Formula & Space group & experiment & Functional & Remark & ΔH$_f$ [eV atom⁻¹] \\
\hline
hexagonal TaRuC$_2$ & P$\bar{6}$ & - & r²SCAN & - & 0.35 \\
cubic SrCd$_3$Se$_4$ & Pm$\bar{3}$m & - & PBE & - & -0.81 \\
trigonal KAu$_3$O$_2$ & P$\bar{3}$m1 & - & PBE & - & -0.39 \\
hexagonal Cr$_4$AlN$_3$ & P6$_3$/mmc & - & PBE & doubtful: it includes the strain energy of another functional's geometry & -0.33 \\
hexagonal Pd$_4$GeSi & P$\bar{6}$m2 & - & r²SCAN & doubtful: it includes the strain energy of another functional's geometry & -0.42 \\
orthorhombic KLiPdBr$_4$ & Pmmm & - & PBE & - & -1.11 \\
trigonal LiCoMnF$_6$ & P321 & - & PBE+U & - & -2.73 \\
monoclinic Cs$_4$SnO$_4$ & C2/c & - & revPBE & doubtful: it includes the strain energy of another functional's geometry & -1.30 \\
tetragonal HgZn$_4$S$_5$ & I$\bar{4}$m2 & - & PBE & - & -0.66 \\
monoclinic Ta$_6$C$_5$ & C2/m & - & WC & - & -0.75 \\
InBNSb & P3m1 & - & LDA & doubtful: it includes the strain energy of another functional's geometry & 0.50 \\
cubic ScPb2TaO6 & Fm-3m & - & PBEsol & - & -2.44 \\
tetragonal EuCa & P4/mmm & - & PBEsol & not the ground state & 0.03 \\
rhombohedral YMo$_6$S$_8$ & R$\bar{3}$ & - & LDA & - & -1.12 \\
tetragonal Hf$_2$VC$_3$ & I4/mmm & - & WC & - & -0.76 \\
monoclinic HfSn$_3$S$_5$Se$_3$ & Pm & - & MACE-MPA-0+D3(BJ) (machine-learned potential) & - & -0.76 \\
orthorhombic TaMo$_2$ & Fmmm & - & PET-MAD-S 1.6 (machine-learned potential) & - & -0.07 \\
Co2AuNiAs2 & P-62m & - & r²SCAN & doubtful: it includes the strain energy of another functional's geometry & 0.26 \\
monoclinic PdIrSi$_2$ & P2$_1$/m & - & TPSS & doubtful: it includes the strain energy of another functional's geometry & -0.63 \\
Mg3ZnSi4N8 & P1 & - & optB88-vdW & - & -1.26 \\
hexagonal hafnium trichloride & P6$_3$/mcm & HfCl3 (phase not stated): formation enthalpy -778 kJ/mol & PET-OMat-S (machine-learned potential) & doubtful: it includes the strain energy of another functional's geometry & -1.89 \\
orthorhombic TaNbV & Imma & - & rSCAN & doubtful: it includes the strain energy of another functional's geometry & 0.04 \\
tetragonal KCuTeN$_2$ & P$\bar{4}$m2 & - & PET-OMat-S (machine-learned potential) & - & 0.66 \\
triclinic SrV$_2$P$_4$O$_{14}$ & P$\bar{1}$ & - & PBE+U & - & -2.86 \\